crystal & space group & system & functional & remark & isotropic hf interaction constant a of ⁶⁹Ga [MHz] & b(⁶⁹Ga) (axial hf term, A∥ = a + 2b) [MHz] \\
\hline
GaN (gallium nitride) & - & Ca_Ga–Mg_Ga center, charge -1, spin 1/2, about Cs symmetry, nucleus: Ga with 4 N at 1.90 to 1.97 Å, 3.43 Å from the atom with the most spin, mean of 2 alike & r2SCAN on HSE06 geometries & the isotropic part lacks core polarization; in a test radical the isotropic part was over 25% off the all-electron value & -5.02 & 0.42 \\
beta-Ga2O3 & C2/m & Be on Ga's site next to interstitial H, charge +1, spin 1/2, on the Ga site with 4 O at a mean 1.84 Å, about C1 symmetry, nucleus: Ga with 4 O at 1.82 to 1.87 Å, 3.36 Å from the atom with the most spin & r2SCAN on HSE06 geometries & the isotropic part lacks core polarization; in a test radical the isotropic part was over 25% off the all-electron value & -32.7 & 0.64 \\